Simulation summary

TlSe-type In₀.₅Ga₀.₅Se (I4/mcm, no. 140), Hg dopant on a Ga site (Hg_Ga), 1 of 8 replaced / r2SCAN meta-GGA / N(E) within ~0.4 eV of E_F: 0.214 states/eV per atom
rock-salt ZrN (Fm-3m), C substituting for N, 1 in 16 / DFT (PBEsol) / N(E) within ~0.4 eV of E_F: 0.311 states/eV per atom
Nb4AlC3 (P63/mmc), Fe substituting for Al, 16.7% Fe / DFT (PBEsol) / N(E) within ~0.4 eV of E_F: 0.304 states/eV per atom / degree of spin polarisation around E_F: -17.49 % / total spin magnetic moment of the cell: 3.072 μ_B / maximum local spin moment: 2.870 μ_B
ordered Ba₁.₅Sr₀.₅VO₄ (Amm2, no. 38) / r2SCAN meta-GGA / N(E) within ~0.4 eV of E_F: 0.272 states/eV per atom / degree of spin polarisation around E_F: 97.65 % / maximum local spin moment: 1.081 μ_B / energy of mixing ΔE_mix (reference states: Sr₂VO₄ and Ba₂VO₄, both in space group I4/mmm): 16.69 meV atom⁻¹
Co₃PtAl₄ (P4/mmm, no. 123), Ir dopant on a Co site (Ir_Co) (site 3 of 3), 1 of 12 replaced / DFT (PBEsol) / N(E) within ~0.4 eV of E_F: 0.452 states/eV per atom
TiAu₄ (C2/m, no. 12), Li dopant on a Ti site (Li_Ti), 1 of 6 replaced / DFT-LDA / N(E) within ~0.4 eV of E_F: 0.416 states/eV per atom
MnIrCoGe (F4̄3m, no. 216), Ag dopant on an Ir site (Ag_Ir), 1 of 8 replaced / GAM / N(E) within ~0.4 eV of E_F: 0.382 states/eV per atom / degree of spin polarisation around E_F: 27.24 % / total spin magnetic moment of the cell: 41.93 μ_B / maximum local spin moment: 3.638 μ_B
LaPd₄Ge₂ (P4₂/mnm, no. 136) / HSE06 hybrid DFT / N(E) within ~0.4 eV of E_F: 0.429 states/eV per atom
UCo₃ (C2/m, no. 12) / r2SCAN meta-GGA / N(E) within ~0.4 eV of E_F: 1.446 states/eV per atom
Y₂HfN₃ (P3̄m1, no. 164), Sn dopant on a Hf site (Sn_Hf), 1 of 4 replaced / HSE06 hybrid DFT / N(E) within ~0.4 eV of E_F: 0.196 states/eV per atom
UAsTe (P4/nmm, no. 129), neutral vacant U site (Va_U), cell size N_atoms = 24 / AM05 / N(E) within ~0.4 eV of E_F: 1.977 states/eV per atom / degree of spin polarisation around E_F: 79.31 % / total spin magnetic moment of the cell: 13.5 μ_B / maximum local spin moment: 1.974 μ_B
Ti₃TaC (C2/m, no. 12), neutral vacant Ta site (Va_Ta), cell size N_atoms = 30 / DFT (PBEsol) / N(E) within ~0.4 eV of E_F: 1.010 states/eV per atom
LaNiO₃ (R3̄c, no. 167), Cr dopant on a Ni site (Cr_Ni), 1 of 8 replaced / r2SCAN+rVV10 / N(E) within ~0.4 eV of E_F: 0.170 states/eV per atom / degree of spin polarisation around E_F: 93.35 % / total spin magnetic moment of the cell: 10 μ_B / maximum local spin moment: 2.007 μ_B
Fe2Co5Ge (Pbam) / r2SCAN meta-GGA / N(E) within ~0.4 eV of E_F: 0.623 states/eV per atom / degree of spin polarisation around E_F: -49.27 % / maximum local spin moment: 3.041 μ_B
SrAuZnGa₂ (I4̄m2, no. 119), neutral interstitial H (Hᵢ), cell size N_atoms = 25 / DFT (PBEsol) / N(E) within ~0.4 eV of E_F: 0.396 states/eV per atom
SrAg₅ (F4̄3m, no. 216), neutral interstitial O (Oᵢ), cell size N_atoms = 24 / SCAN / N(E) within ~0.4 eV of E_F: 0.328 states/eV per atom
Nb₃B₂ (P4/mbm, no. 127), Ge dopant on a Nb site (Ge_Nb) (6-fold site), 1 of 18 replaced / HSE06 hybrid DFT / N(E) within ~0.4 eV of E_F: 0.258 states/eV per atom
MoP (P3m1), Cd substituting for Mo, 1 in 18 / HSE06 hybrid DFT / N(E) within ~0.4 eV of E_F: 0.285 states/eV per atom
Y₃NiTe (P2₁/m, no. 11) / BEEF-vdW / N(E) within ~0.4 eV of E_F: 0.939 states/eV per atom
Ti₅V₃C₄ (Cm, no. 8), neutral vacant vanadium site (Va_V) (site 2 of 3), cell size N_atoms = 36 / HSE06 hybrid DFT / N(E) within ~0.4 eV of E_F: 0.474 states/eV per atom
Sc₃Pd₁₂Sb (P4/mmm, no. 123), neutral vacant Sc site (Va_Sc) (site 2 of 2), cell size N_atoms = 32 / r2SCAN+D3(BJ)-ATM+SOC / N(E) within ~0.4 eV of E_F: 0.642 states/eV per atom
FeMoCo₁₆ (C2/m, no. 12) / HISS (remark: doubtful: the cells may be in different spin or electronic states, so their differences needn't come from the stated change) / N(E) within ~0.4 eV of E_F: 0.217 states/eV per atom / degree of spin polarisation around E_F: 21.86 % / maximum local spin moment: 3.263 μ_B
Sr2LaF8 (Immm) / vdW-DF3-opt2 / N(E) within ~0.4 eV of E_F: 0.505 states/eV per atom
A15 trichromium silicide, Fe dopant on a Si site (Fe_Si), 25% Fe doping / WC / N(E) within ~0.4 eV of E_F: 0.855 states/eV per atom / degree of spin polarisation around E_F: 1.47 % / total spin magnetic moment of the cell: 2.152 μ_B / maximum local spin moment: 1.594 μ_B
V3Ni (Pm-3n), Ti substituting for V, 1 in 24 / HISS / N(E) within ~0.4 eV of E_F: 0.718 states/eV per atom
Y₃Se₂ (P3̄m1, no. 164), S dopant on a Se site (S_Se), 1 of 14 replaced / DFT (PBEsol) / N(E) within ~0.4 eV of E_F: 0.721 states/eV per atom
Zr₂Sc₁₆As₆P₉S₃ (P1, no. 1), two solute atoms near each other / vdW-DF-cx / N(E) within ~0.4 eV of E_F: 0.271 states/eV per atom
ordered ScTe₀.₂₅Se₀.₇₅ (Pmmm, no. 47), neutral vacant Sc site (Va_Sc) (site 1 of 3), cell size N_atoms = 32 / r2SCAN+SOC / N(E) within ~0.4 eV of E_F: 0.589 states/eV per atom
Rh₅Sn₃ (Cmmm, no. 65), Ru dopant on a Rh site (Ru_Rh) (next to 6 Rh and 6 Sn), 1 of 20 replaced / DFT (PBEsol) / N(E) within ~0.4 eV of E_F: 0.583 states/eV per atom
MgCu₉Sn₂ (R3̄m, no. 166), Zn dopant on a Cu site (Zn_Cu) (site 1 of 3), 11.1% Zn doping / vdW-DF3-opt1 / N(E) within ~0.4 eV of E_F: 0.314 states/eV per atom
NiAuCu₂Zn₄ (R3̄m, no. 166), neutral vacant Au site (Va_Au), cell size N_atoms = 32 / r2SCAN meta-GGA / N(E) within ~0.4 eV of E_F: 0.291 states/eV per atom
Ru2CuZn9 (P4/mmm), neutral Ru vacancy, 48-atom cell / r2SCAN+SOC / N(E) within ~0.4 eV of E_F: 0.381 states/eV per atom